Simulation summary

[r2SCAN ΔSCF] amorphous phase of InGaZnO4 (3 K/ps quench), Zn atom (neighbours O at 1.95, 2.00 and 2.05 Å; H at 1.75 Å; nearest metal Ga at 2.94 Å; 1.75 Å from the defect) at an O vacancy holding one H (charge +1; as H on metal; the missing O was bonded to 3 In and 1 Zn; nearest metals Zn at 2.0 Å, In at 2.0 Å, In at 2.7 Å, In at 3.1 Å and Ga at 3.3 Å) (remark: not checked against measurements; a learned potential made the glass; without the cell's charged background, about 0.2 eV higher per unit of positive charge): core-level Zn 2p binding-energy shift (relative to its element's mean in the defect-free film) = 0.14 eV